Computed values

At the HSE06 with spin–orbit coupling level, conduction electrons in Cs3H5Pd (P4/mbm) shows a Seebeck coefficient at 900 K and a carrier concentration of 1e+18 cm⁻³ of -703 μV/K, a Seebeck coefficient at 900 K and a carrier concentration of 1e+19 cm⁻³ of -505 μV/K, a Seebeck coefficient at 900 K and a carrier concentration of 1e+20 cm⁻³ of -309 μV/K and a Seebeck coefficient at 900 K and a carrier concentration of 1e+21 cm⁻³ of -133 μV/K.
According to DFT (r2SCAN), La2Rh3Y2 (I2_13) has a median phonon energy weighted by contribution to the resistivity at 77 K of 5.9 meV.
At the DFT (r2SCAN) level, BaK2O7Ta2 (I4/mmm) (at 300 K) shows a wavenumber below which vibrational modes carry 50% of the heat current of 83 1/cm and a wavenumber below which vibrational modes carry 90% of the heat current of 297 1/cm.
According to hybrid DFT (HSE06), TiFeCoAl (F-43m) has an optical permittivity ε_opt of 22.8, a refraction index of 4.77, a double refraction of 0.000, a sub-gap reflectivity R of 0.427 and an electronic polarizability αe of 10.0 Å³ per formula unit.
At the DFT (r2SCAN) level, Mg6O8Ti (Fm-3m) shows a highest phonon frequency ω_max of 736 1/cm, a frequency of the uppermost LO branch as q → 0 of 736 1/cm, an average phonon wavenumber of 397 1/cm, a Debye characteristic temperature from the first moment of the phonon spectrum of 762 K, a widest phononic band gap of 0 1/cm and a ZPVE of 73.8 meV atom⁻¹.
According to r2SCAN with spin–orbit coupling, holes in Cu2CdSnTe2S2 (Fmm2) (remark: The undoped crystal's own electrons and holes change the coefficient by 10 μV/K or more up to 10¹⁹ per cm³ at 300 K, up to 10²⁰ at 600 K and up to 10²⁰ at 900 K, and the second set's often at heavier doping and lower temperature too. Those values, of which some even have their sign reversed, hang on the gap, and on giving electrons and holes the same relaxation time. r2SCAN usually makes a gap too narrow. HSE06 gives these bands a gap of 0.53 eV) has a (S²σ/τ)_max at room temperature of 13 ×10¹⁰ W/(m K² s), a (S²σ/τ)_max at T = 600 K of 35 ×10¹⁰ W/(m K² s) and a (S²σ/τ)_max at T = 900 K of 54 ×10¹⁰ W/(m K² s).
At the r2SCAN+rVV10 and r2SCAN level, Sb2Se2Te (R3m) (remark: signs depend on the cell's orientation) shows a piezoelectric constant e15 of -0.31 C m⁻², a piezoelectric constant e22 of 1.28 C m⁻², a piezoelectric constant e31 of -0.14 C m⁻² and a piezoelectric constant e33 of -0.56 C m⁻².
At the DFT (r2SCAN) level, BaLa2O7Sc2 (P4_2/mnm) (at 600 K) shows a phonon frequency below which 50% of the heat is carried for a grain size of 100 nm of 55 1/cm and a phonon frequency below which 90% of the heat is carried for a grain size of 100 nm of 329 1/cm.